Computed values

| Formula | Space group | Case | Method | Remark | Result |
|---|---|---|---|---|---|
| triclinic Al5InGa2Sb4As4 | P1, triclinic | - | PBEsol | - | formation energy -0.05 eV/atom |
| orthorhombic CaY2Se4 | Imma, orthorhombic | substitutional Cl impurity at the Se site (Cl_Se) (4-fold site), 1 in 32 | HSE06 | doubtful: the k-mesh, or the interpolation on it, may be too coarse | theoretical widest gap near the Fermi level 1.965 eV |
| Y2ZrP3 | I4/mmm | (100) surface, 7.7 Å film | LDA | - | work function 3.95 eV |
| FeNi2W | P4/mmm | - | r2SCAN+rVV10 | doubtful: it includes the strain energy of another functional's geometry | formation energy 0.15 eV/atom |
| monoclinic Ba2SrPd9 | C2/m, monoclinic | - | r²SCAN | - | lattice constant a 9.562 Å; lattice constant b 5.521 Å; lattice constant c 9.654 Å |
| tetragonal Co3PtNi2(001) surface | I4_1/amd, tetragonal | 21.0 Å film | r²SCAN | - | work function 4.57 eV |
| δ-LiAlO2 | - | neutral Al-site vacancy (V_Al), 40-atom cell | PBEsol | - | net spin moment of the cell 3 μB; largest spin moment on one atom 0.358 μB |
| tetragonal ScZrGe(001) surface | P4/nmm, tetragonal | 15.0 Å film | HSE06 | - | density of states within about 0.2 eV of the Fermi level 0.391 states/eV per atom |
| W2Mo3S9Se | - | neutral S vacancy (site 8 of 9) in a sheet, 30-atom cell | HSE06 | - | height between the outermost atoms 3.448 Å; mean outward shift of the defect site's first shell of neighbours -0.001 Å; largest shift of a host atom 0.125 Å |
| Mg4AgIn5 | - | slab model of the (110) surface, about 9 Å thick | LDA | doubtful | density of states within about 0.2 eV of the Fermi level 0.506 states/eV per atom |
| orthorhombic TiW3(010) surface | Immm, orthorhombic | 4.4 Å film | MS-B86bl | - | theoretical band gap 0.00 eV |
| In4AlN5 | I-4m2 | (100) surface, 3.4 Å film | HSE12 | doubtful: the cells may differ in a second way, such as a distortion that only some of them made, so their differences needn't come from the stated change | theoretical smallest direct gap 2.271 eV |